crystal & system & method & remark & net Ru growth per cycle (100 °C) [atoms/nm²] & net Ru growth per cycle (200 °C) [atoms/nm²] & net Ru growth per cycle (300 °C) [atoms/nm²] & net Ru growth per cycle (400 °C) [atoms/nm²] \\
\hline
thermal ALD of Ru on Ru(10-11) from Ru(acac)3, then CH3OH & doses: 10 Pa for 2 s then 100 Pa for 10 s, with 5 s purges, acac: acetylacetonate & a mean-field microkinetic model on optB88-vdW//rev-vdW-DF2 (worse than guessing on published processes) & this model missed its lab check; the precursor already loosens a ligand as it lands; the model has no sink for the precursor's carbon, so any that stays limits growth; no growth of Ru, with solid C favoured; that may be false, as this functional puts deposition too far uphill & 0.00 & 0.00 & 0.00 & 0.00 \\